formula & method & remark & solute segregation energy from the preferred site in bulk tungsten (negative for binding) [eV] \\
\hline
F diffusion along the symmetrical [1-10] tilt boundary (Σ = 3, (111) boundary plane) in body-centred cubic W & DFT-r2SCAN & this method missed its lab check & -3.05 \\